Simulation summary

PET-OMAD-S (machine-learned potential) gives Au2CdSiTe4 (I-42m) a bulk modulus of 55 GPa. PET-OMAD-S (machine-learned potential) predicts that ZrGe (Cmcm) has a shear modulus (Hill average) of 70.36 GPa, a Young's modulus (Hill average) of 177.2 GPa, a Poisson's ratio (Hill average) of 0.259, a longitudinal speed of sound in a polycrystal of 5.401 km/s, a transverse speed of sound in a polycrystal of 3.079 km/s and an elastic Debye temperature of 386.4 K.